hexagonal BaAu5 (P6/mmm, hexagonal), neutral Au-site vacancy (V_Au) (6-fold site), 36-atom supercell, Au-rich conditions | PET-OMat-S (machine-learned potential) | formation energy E_f 0.64 eV
SbTe2I (Pmma), (001) surface, 5.7 Å film | GGA-PBEsol | E_surf 0.28 J/m²
orthorhombic TiSnS4 (110) surface (Imma, orthorhombic), 10.2-Å-thick slab | GGA-PBE | E_surf 0.22 J/m²
NbWS3Se, neutral Nb-site vacancy (V_Nb) in a sheet, calculated in a cell of 36 atoms | r2SCAN meta-GGA (remark: doubtful) | electronic density of states near the Fermi level (within about 0.4 eV) 0.463 states/eV per atom
rhombohedral AlBAs2 (11-20) surface (R3m, rhombohedral), 9.1-Å-thick slab | GGA-PBE | calculated lowest direct bandgap 0.829 eV
alpha-hafnium chloronitride, neutral N-site vacancy (V_N), calculated in a cell of 24 atoms | DFT-LDA (remark: doubtful) | cell spin magnetic moment 0.043 μ_B | maximum local spin moment 0.008 μ_B
PdSn, (010) film, about 8 Å thick, with Au for the outermost Pd | GGA-PBE | E_vac − EF 4.46 eV
trigonal tellurium (0001) surface (P3_121, trigonal), 17.9-Å-thick slab | PBE+D3(BJ) (remark: doubtful) | electron affinity 5.13 eV; vs experimental value: Te (P3121): electron affinity = 4.6 eV
monoclinic Sn3SiGe2O12 (P2, monoclinic) | HSE06@PBE | calculated band gap Eg 4.11 eV
HfZrSi2, (100) film, about 11 Å thick (on the ordered crystal's own axes), with Ta for the outermost Zr | GGA-PBEsol | E_vac − EF 4.20 eV
CaBe2Ge2-type ThNi2P2 | GGA-PBEsol | electronic density of states near the Fermi level (within about 0.2 eV) 0.452 states/eV per atom
orthorhombic BaI2 (Pnma), (001) surface, 21.1 Å film | GGA-PBEsol | E_vac − E_VBM 5.57 eV
tetragonal Ti4Nb3Al9 (P4/mmm, tetragonal), Ti-site Hf (Hf_Ti) (site 2 of 3), sublattice concentration 1/8 | WC | electronic density of states near the Fermi level (within about 0.4 eV) 0.628 states/eV per atom
hexagonal ordered Hf0.5Zr0.5 (P-6m2, hexagonal), Hf-site Ta (Ta_Hf), sublattice concentration 1/18 | GGA-PBEsol | electronic density of states near the Fermi level (within about 0.4 eV) 1.014 states/eV per atom
rhombohedral Cu6As2P3Br3 (R3, rhombohedral), As-site Pb (Pb_As) (site 1 of 2), sublattice concentration 1/4 | DFT-LDA (remark: doubtful: it includes the strain energy of another functional's geometry) | ΔE_sub 0.22 eV
orthorhombic ordered Sn0.75Si0.25O2 (Immm, orthorhombic), neutral O-site vacancy (V_O) (next to 1 Si), 36-atom simulation cell, with respect to the elemental phases | GGA-PBEsol | formation energy E_f 3.90 eV
HgZnTe2 (P-4m2) | GGA-PBE | cell parameter a 4.513 Å | unit-cell edge length c 6.444 Å | ρ 6.593 g/cm3 | nearest-neighbor distance averaged over all atoms 2.734 Å | mean Zn–neighbor distance (4 nearest neighbors) 2.693 Å
monoclinic TaAl4 (C2/m, monoclinic) | PET-OMAD-S (machine-learned potential) | volume per atom 16.5 Å³ per atom
trigonal MoTiSe2Te2 (P3m1, trigonal), Se-site Br (Br_Se) (next to 3 Ti), sublattice concentration 1/8 | r²SCAN+D3(BJ) | electronic density of states near the Fermi level (within about 0.4 eV) 0.359 states/eV per atom
orthorhombic AgCu5Sn2 (Pmm2, orthorhombic), neutral Sn-site vacancy (V_Sn) (site 1 of 2), calculated in a cell of 32 atoms | GGA-PBEsol | electronic density of states near the Fermi level (within about 0.4 eV) 0.283 states/eV per atom
Nb2CP MAX phase | r2SCAN meta-GGA | electronic density of states near the Fermi level (within about 0.4 eV) 0.332 states/eV per atom
rhombohedral ordered PdSe1.25S0.75 (R3, rhombohedral) | GGA-PBE | E_f -0.22 eV/atom
rhombohedral TiVC2 (10-10) surface (R-3m, rhombohedral), 4.3-Å-thick slab | GGA-PBE | electronic density of states near the Fermi level (within about 0.2 eV) 0.650 states/eV per atom
rhombohedral ordered In0.5Ga0.5Se (R3m, rhombohedral) | PBE+D3(BJ) | directional harmonic mean hole mass ⟨1/mh*⟩⁻¹ 0.119 m_e | G_Hill 16.97 GPa | Hill-averaged Young's modulus 42.59 GPa | second-order elastic constant C11 75.91 GPa | second-order elastic constant C12 21.76 GPa